Computed values

Ta₂TiSi₃C₆ (space group P3m1), neutral Si vacancy (site 1 of 3), 36-atom cell by r2SCAN meta-GGA => average displacement of first-nearest-neighbor atoms away from the defect site 0.375 Å, maximum host-atom displacement Δr_max 0.439 Å
CuSn2 (space group Fm-3m), (110) surface, 11.3 Å film by r2SCAN meta-GGA => mean nearest-neighbour (NN) spacing 2.719 Å, slab thickness d between the centres of the outermost atoms 9.199 Å, shortest nearest-neighbor distance 2.624 Å
lutetium orthovanadate (LuVO₄) (space group P2/c), (001)-oriented surface, 10.1 Å film by r2SCAN meta-GGA => E_vac − E_VBM 7.62 eV
ScZr2Au6 (space group C2/m) by HISS => calculated bandgap 0.00 eV
YFe2AsP (space group Fmm2) by DFT (PBEsol) => N(E) within ~0.4 eV of EF 0.553 states/eV per atom
BeV2O6 (space group C2), neutral O vacancy (site 1 of 3), 36-atom cell by HSE06 hybrid DFT (remark: doubtful: differences from other cells or methods may come from unequal k-meshes, smearings or other settings) => maximum spin magnetic moment on a single atom 0.774 Bohr magnetons
Ti₃GaO (space group Cmcm) by DFT (PBEsol) => N(E) within ~0.4 eV of EF 0.658 states/eV per atom
ordered TaPtAl₀.₇₅In₀.₂₅ (space group P4̄3m) by DFT (PBEsol) => bulk modulus 186 GPa
Cs₂SnCl₄Br₂ (space group I4/mmm) by HSE06 hybrid DFT => cell length a 7.728 Å, lattice parameter c 10.65 Å
TaPt (space group Pmma), (100)-oriented surface, 16.1 Å film by r2SCAN meta-GGA => mean nearest-neighbour (NN) spacing 2.778 Å, slab thickness d between the centres of the outermost atoms 13.84 Å, shortest nearest-neighbor distance 2.750 Å
1T-hafnium disulfide, Si on the S site, 1 in 18 by DSH (remark: doubtful: the run may have ended in a false, metastable or unconverged electronic or spin state) => calculated widest gap in the density of states around EF 0.246 eV, calculated energy gap between occupied and unoccupied states 0.246 eV, net spin magnetic moment per cell 4 Bohr magnetons, maximum spin magnetic moment on a single atom 0.656 Bohr magnetons [lab value: undoped HfS2 (P-3m1): band gap 1.9 eV]
Al₂GeSe (space group I4̄2d), (110)-oriented surface, 8.1 Å film by r2SCAN+rVV10 => CBM depth below vacuum 4.17 eV
Zr₃Mo₃N₄ (space group R32), Ti on the Zr site, 1 in 12 by SevenNet-l3i5 (machine-learned potential) => ΔE_sub -0.28 eV
SiAsS, neutral As-on-S antisite defect in a sheet, 36-atom cell by HSE06 hybrid DFT (remark: doubtful) => CBM depth below vacuum 4.65 eV
KZnP (space group P6̄m2), Hg on the Zn site, 12.5% Hg by r2SCAN+D4 => calculated widest gap in the density of states around EF 1.019 eV, calculated energy gap between occupied and unoccupied states 1.019 eV
In3GaSb4 (space group Cm), Sn substituting for Sb (site 6 of 8), 1 in 24 by HSE06 hybrid DFT => ΔE_sub 1.03 eV
ScZrSnC (space group P63mc), (11-20) surface, 5.0 Å film by DFT (PBEsol) => N(E) within ~0.2 eV of EF 0.900 states/eV per atom
CsAuClF₂ (space group C2/m), (010)-oriented surface, 9.8 Å film by SCAN+rVV10 => CBM depth below vacuum 5.00 eV
FeTa2S6 (space group Cm) by HSE06+D3 => bulk modulus 44 GPa
Sr₂Au₄CuSi₃ (space group P4̄m2), Ag on the Au site (site 2 of 3), 1 in 12 by r2SCAN meta-GGA => N(E) within ~0.4 eV of EF 0.329 states/eV per atom
rocksalt zinc oxide (space group Fm3̄m), (110)-oriented surface, 7.6 Å film by r2SCAN meta-GGA => E_vac − E_VBM 5.03 eV [lab value: ZnO (P63mc): ionisation energy 7.7 eV (hole-blocking layer, quoted as HOMO level)]
wolframite-type gallium tantalate by DFT (PBEsol) => lowest ω_opt(Γ) (< 0 if imaginary) 113.3 cm^-1
ordered Ga₀.₅Al₀.₅P₀.₇₅Sb₀.₂₅ (space group C2), neutral P-on-Al antisite defect, 32-atom cell by vdW-DF2 => calculated energy gap between occupied and unoccupied states 0.179 eV
ordered ZrIn₀.₅Al₀.₅ (space group Pmmm), (110)-oriented surface, 10.0 Å film by r2SCAN meta-GGA => calculated bandgap 0.00 eV